Y2ZrN3 (space group No. 164), (10-12) surface
functional: r2SCAN
work function: 1.7 eV

Cr4ZrN5 (space group No. 87), (001) surface
functional: PBEsol
work function: 3.6 eV

Mn11Ge8 (space group No. 62), (100) surface
functional: r2SCAN
work function: 4.6 eV

Zr2BN (space group P63/mmc), (10-18) surface
functional: r2SCAN
work function: 3.3 eV